Computed values

LaYCN2O2 [P3m1], at 5 GPa by r2SCAN => volume 14.7 Å³ per atom